[RPBE at r²SCAN's lattice] diamond cubic Si (Fd-3m), Sb on Si's site next to interstitial C, charge 0, Cs symmetry: average distance between the defect C and its 3 neighbouring Si atoms in a supercell of 64 lattice sites sampled at a single k-point = 1.784 Å
[RPBE at r²SCAN's lattice] Si2N2O (Cmc21), C on N's site next to O on N's site, charge +1, C1 symmetry: mean C–Si distance (defect C to 3 Si neighbours) = 1.809 Å, mean O–Si distance (defect O to 3 Si neighbours) = 1.792 Å
[r2SCAN] alpha-quartz SiO2, pair made of interstitial Li and C at the O position, charge state 0, C1 symmetry (remark: further local modes may be missing): mean C–Si distance (defect C to 3 Si neighbours) = 1.841 Å, total spin magnetic moment = 1 Bohr magnetons